Crystal & Space group & Theory & Result \\
\hline
Th$_4$AsSe$_2$S & P2/m & r2SCAN+rVV10 & Fermi-level density of states g(E$_F$) in the presence of SOC 0.59 per eV per atom \\
Ag2AuSn & I-4m2 & r2SCAN & Fermi-level density of states g(E$_F$) in the presence of SOC 0.21 per eV per atom \\
La3NiPt2In3 & P-62m & r2SCAN & Fermi-level density of states g(E$_F$) in the presence of SOC 0.85 per eV per atom \\
UFeTlSe$_3$ & Cmcm & r2SCAN+rVV10 & Fermi-level density of states g(E$_F$) in the presence of SOC 0.51 per eV per atom \\
W$_3$Ta & P4/mmm & r2SCAN & Fermi-level density of states g(E$_F$) in the presence of SOC 0.33 per eV per atom; atomisation energy per atom including spin-orbit effects 7.67 eV atom⁻¹ \\
V$_8$Ta$_3$Ti & P3m1 & r2SCAN & Fermi-level density of states g(E$_F$) in the presence of SOC 1.18 per eV per atom; atomisation energy per atom including spin-orbit effects 5.43 eV atom⁻¹ \\
FeCdTeO$_6$ & P4$_2$nm & r2SCAN+U & Fermi-level density of states g(E$_F$) in the presence of SOC 0.27 per eV per atom \\
InPtNi$_2$ & I4/mmm & r2SCAN & Fermi-level density of states g(E$_F$) in the presence of SOC 0.77 per eV per atom \\
CrMoTa$_4$ & P4/mmm & r2SCAN & Fermi-level density of states g(E$_F$) in the presence of SOC 0.84 per eV per atom \\
Ni2RhSb & P4/mmm & r2SCAN & Fermi-level density of states g(E$_F$) in the presence of SOC 0.52 per eV per atom \\
Ba8PdAu2In & P2/m & r2SCAN & Fermi-level density of states g(E$_F$) in the presence of SOC 0.95 per eV per atom \\
Ga$_4$Zn$_3$IrCa$_2$ & P-4m2 & r2SCAN & Fermi-level density of states g(E$_F$) in the presence of SOC 0.37 per eV per atom \\